Simulation summary

RhCp(CO)2 + O2 thermal ALD of Rh on an Rh(211) substrate, doses: 10 Pa for 2 s then 100 Pa for 10 s, with 5 s purges by a mean-field microkinetic model on RPBE//rev-vdW-DF2 (worse than guessing on published processes) (remark: this model missed its lab check; every site acts as a step edge in the model; the precursor already loosens a ligand as it lands; the model has no sink for the precursor's carbon, so any that stays limits growth; crowding rests on a rough rule; saturation is unsure, as dense layers rebuild the surface; self-limited growth) → net GPC (Rh, 200 °C) 3.4 atoms/nm², net GPC (Rh, 300 °C) 6.0 atoms/nm²